Calculated properties

crystal; case; method; remark; result
SiHCl3 on Rh(100); -; r2SCAN+rVV10//rev-vdW-DF2; "the same calculation in rev-vdW-DF2 missed its lab check on binding energies; some starts fell apart, so it may be short-lived"; "adsorption Gibbs free energy ΔG_ads(T, p) at T = 200 °C and p = 10 Pa, harmonic approximation 0.32 eV; adsorption Gibbs free energy ΔG_ads(T, p) at T = 300 °C and p = 10 Pa, harmonic approximation 0.55 eV; adsorption Gibbs free energy ΔG_ads(T, p) at T = 400 °C and p = 10 Pa, harmonic approximation 0.78 eV"
amorphous InGaZnO4 with 6.9 OH/nm²; band of the O-H stretch of OH bonded to Al and In (one mode per cell) at the reacting site after the step O-H* + O-AlCl2* → (O)2AlCl* + HCl (earlier: AlCl3 monomer binds at O-H and loses Cl as HCl), in-plane cell area of 1.2 nm²; GGA-PBEsol; "not checked against measurements; one small patch, and a learned potential made the glass; other bonds also changed, which the equation doesn't show; the product may have lower forms"; out-of-plane IR intensity per cell 9.4 km/mol
P on Si's site near the interface of HfO2/SiO2 on Si(001); d = 3.1 Å into Si, interface 1: upper Si(001)/SiO2; HISS; "one site in one model; shallow levels aren't counted"; thermodynamically stable charge state across the entire band gap of Si 1 e
bare (110) face of In0.5Ga0.5As; "C atom (bonded to O and 2 C; one of 2 alike) of intact adsorbed acetylacetone (enol), adsorption density 0.69 nm⁻²"; r2SCAN on r2SCAN+rVV10 geometries; "the alloy is an ordered stand-in; less sure, as electrons probably drifted into a level that the hole pulls down"; "q_Bader(C) with the core hole (hole charge included) -0.51 e; ΔN_Bader of the adsorbate (core-hole state minus ground state, overestimates charge transfer) 0.66"
amorphous In-Ga-Zn oxide (In:Ga:Zn = 1:2:1); "O atom (neighbours Ga at 1.85 Å (which has 4 O), Ga at 1.86 Å (4 O), Zn at 2.00 Å (4 O); 3.36 Å from the defect) at an O vacancy (charge +2; the missing O was bonded to 2 Ga and 1 Zn; nearest metals Zn at 2.1 Å, Ga at 2.3 Å, Ga at 2.9 Å, Ga at 3.0 Å and Zn at 3.7 Å), 1 eV broadening, energy scale calibrated to ZnO's measured peak"; r2SCAN with a full core hole; "not checked against measurements; a learned potential made the glass"; "O K-edge σ_abs at peak 1 of 3 1.12 Mb; maximum cross-section σ_max of O K-edge absorption peak 2 of 3 0.93 Mb; σ_abs at the 3rd of 3 O K-edge peaks 0.36 Mb"
trigonal YOF; iridium substituting for yttrium (Ir_{Y}); r²SCAN; -; "distance between Ir and its nearest neighbor O in the -2 charge state 2.03 Å; Ir displacement from the ideal lattice site, charge state -2 1.22 Å"
an O vacancy near the interface of SiO2 on the polar faces of Al0.25Ga0.75N; 1.1 Å into the amorphous SiO2 from interface 2, the N face, (000-1), of Al0.25Ga0.75N against SiO2, total charge 0, reaction: Si-Si + a free H atom → Si• + H-Si, or a bridge of H; r2SCAN+rVV10; "one path at one site in one model; not checked against measurements"; "initial-state energy relative to the neutral site and a free H atom -0.12 eV; TS energy relative to the neutral site and a gas-phase H atom 0.28 eV; FS energy w.r.t. neutral site + H atom at infinite separation -1.33 eV"
gas-phase dissociative electron attachment e⁻ + Co(CO)2(NO)(py) → Co(CO)(NO)(py)⁻ + CO; py: pyridine; PBE0-D3(BJ)//ωB97X-D3(BJ); "not checked against measurements; the double hybrid and the other functionals disagree"; minimum energy thermochemically required for the reaction at 0 K 0.20 eV
Se/1H-WSe2 (one Se atom, pristine free-standing monolayer); -; RPBE-D3(0) on r2SCAN+rVV10 geometries; barely checked against measurements; energy released on binding the free atom at its most stable site 1.34 eV
amorphous oxide with a metal composition of In:Ga:Zn = 1:3:6; "O atom (bonded to 1 Ga and 3 Zn; 2.76 Å from the defect) at an O vacancy holding one H (charge -1; as H on metal; the missing O was bonded to 1 In, 1 Ga and 2 Zn; nearest metals Zn at 1.6 Å, Zn at 1.8 Å, Ga at 2.2 Å, In at 2.3 Å and Zn at 2.6 Å)"; HSE06 on r2SCAN geometries; "such values missed their lab check; a learned potential made the glass; it may ionize in a larger cell; metals trap two of the electrons, and in HSE06 such forms are almost never as stable as charge +1"; ¹⁷O quadrupole coupling C_Q (eQV_zz/h) -3.32 MHz
clean (110) facet of NiAl; ordered monolayer of the alcohol C18H38O (R-OH → RO* + ½ H2, R = octadecyl); BEEF-vdW on rev-vdW-DF2 geometries; this kind of calculation missed its lab check; surface density that minimises the energy per molecule, of the two values 3.46 and 4.33 3.46 molecules/nm²
the gas-phase reaction Ru(C2H5)Cp(CO)2 + Si(OH)(NH2)3 → Ru(OSi(NH2)3)Cp(CO)2 + C2H6; "second reactant: a molecular model of a silanol on nitride; surface modeled: silicon nitride"; transition-state theory with Eckart tunneling on r2SCAN-D4//ωB97X-D3(BJ); "not checked against measurements; another of the model's groups binds in the highest saddle, which may lie too low"; "log₁₀ of the second-order rate constant (cm³ molecule⁻¹ s⁻¹) in the infinite-pressure limit at 100 °C -34.9; log₁₀ of the second-order rate constant (cm³ molecule⁻¹ s⁻¹) in the infinite-pressure limit at 200 °C -31.3; log₁₀ of the second-order rate constant (cm³ molecule⁻¹ s⁻¹) in the infinite-pressure limit at 300 °C -28.9; log₁₀ of the second-order rate constant (cm³ molecule⁻¹ s⁻¹) in the infinite-pressure limit at 400 °C -27.1"